First-principles data

Formula; Symmetry; Case; Functional; Calculated widest band gap in the vicinity of the Fermi level [eV]; Calculated energy separation between the highest filled and lowest empty states [eV]
Mg3Pb5S7Se; Cm; Te substituting for S (site 7 of 7), 1 in 21; HSE06 hybrid DFT; 0.391; 0.391
InAl7PAs7; Cm; neutral As vacancy (site 4 of 5), 32-atom cell; HSE06 hybrid DFT; 0.474; 0.000